Computed values

Within HSE06 on r2SCAN geometries, an O atom (neighbours Ga at 1.87 Å (which has 3 O), Ga at 1.88 Å (4 O), Ga at 1.89 Å (4 O); 3.4 Å from the defect) at an O vacancy holding one H (charge 0; as H on metal; the missing O was bonded to 3 Ga; nearest metals Ga at 1.7 Å, Ga at 1.9 Å, Ga at 2.5 Å, Ga at 3.3 Å and Ga at 3.3 Å) in Ga2O3 (amorphous) (remark: not checked against measurements; a learned potential made the glass; this form is never the stable one in HSE06) is found to have an A_iso(¹⁷O) of -86.0 MHz, a ¹⁷O hyperfine principal value (smallest in magnitude) of -75.0 MHz, a ¹⁷O hyperfine principal value (intermediate in magnitude) of -76.0 MHz and a largest-magnitude principal component of the oxygen-17 hyperfine interaction of -108 MHz.
Within LAK on r2SCAN geometries, an O atom (neighbours Ga at 1.85 Å (which has 3 O), In at 2.19 Å (5 O), In at 2.20 Å (6 O); 3.21 Å from the defect) at an O vacancy (charge +1; the missing O was bonded to 1 Ga and 3 Zn; nearest metals Ga at 1.9 Å, Zn at 2.1 Å, Zn at 2.8 Å, Zn at 3.1 Å and Ga at 3.3 Å) in amorphous InGaZnO4 generated with a cooling rate of 3 K/ps (remark: not checked against measurements; a learned potential made the glass; it may ionize in a larger cell; this form is never the stable one in HSE06) is found to have an A_iso(¹⁷O) of -41.0 MHz, a ¹⁷O hyperfine principal value (smallest in magnitude) of -30.1 MHz, a ¹⁷O hyperfine principal value (intermediate in magnitude) of -30.4 MHz and a largest-magnitude principal component of the oxygen-17 hyperfine interaction of -62.4 MHz.
An O atom (neighbours Zn at 1.82 Å (which has 3 O), Zn at 1.87 Å (3 O), Zn at 1.88 Å (4 O); 3.6 Å from the defect) at an O vacancy (charge +1; the missing O was bonded to 1 Ga and 3 Zn; nearest metals Zn at 1.7 Å, Zn at 1.9 Å, Zn at 2.2 Å, Zn at 2.9 Å and Ga at 2.9 Å) in amorphous indium gallium zinc oxide with an atomic ratio of In:Ga:Zn = 1:3:6 was studied in r2SCAN meta-GGA (remark: not checked against measurements; a learned potential made the glass; this form is never the stable one in HSE06), where its A_iso(¹⁷O) equals -21.4 MHz, its ¹⁷O hyperfine principal value (smallest in magnitude) equals -14.5 MHz, its ¹⁷O hyperfine principal value (intermediate in magnitude) equals -14.6 MHz and its largest-magnitude principal component of the oxygen-17 hyperfine interaction equals -34.9 MHz.
An O atom (neighbours Ga at 1.83 Å (which has 4 O), Ga at 1.89 Å (3 O), Ga at 1.91 Å (5 O); 2.71 Å from the defect) at an O vacancy holding one H (charge 0; as H on metal; the missing O was bonded to 3 Ga; nearest metals Ga at 1.7 Å, Ga at 2.0 Å, Ga at 2.1 Å, Ga at 3.4 Å and Ga at 3.6 Å) in amorphous In-Ga-Zn oxide (In:Ga:Zn = 1:3:2) was studied in HSE06 on r2SCAN geometries (remark: not checked against measurements; a learned potential made the glass; this form is never the stable one in HSE06), where its A_iso(¹⁷O) equals -38.5 MHz, its ¹⁷O hyperfine principal value (smallest in magnitude) equals -31.3 MHz, its ¹⁷O hyperfine principal value (intermediate in magnitude) equals -31.5 MHz and its largest-magnitude principal component of the oxygen-17 hyperfine interaction equals -52.7 MHz.